According to r2SCAN+rVV10, Fe3Al2Si3 (space group P-1) has a formation enthalpy of -0.31 eV atom⁻¹.
At the rev-vdW-DF2 level, C4S4Cl2 (space group P1, no. 1) shows a formation enthalpy of 0.21 eV atom⁻¹.
At the r2SCAN+D4 level, SCl3 (space group P-1, no. 2) shows a formation enthalpy of -0.23 eV atom⁻¹.
According to r2SCAN meta-GGA, Cs2AuSn (space group P-4, no. 81) (spin-paired calculation) has a formation enthalpy of -0.34 eV atom⁻¹.
At the DFT (PBE) level, CuZn2AlS4 (space group I-4, no. 82) shows a formation enthalpy of -0.82 eV atom⁻¹.
According to r2SCAN meta-GGA, ReN2 (space group P21/c, no. 14) has a formation enthalpy of 0.84 eV atom⁻¹.
According to r2SCAN meta-GGA, LiBPO4F (space group P21, no. 4) has a formation enthalpy of -2.63 eV atom⁻¹.
According to r2SCAN+rVV10, Zn2(Se2)2·11H2O (space group P21, no. 4) has a formation enthalpy of -0.95 eV atom⁻¹.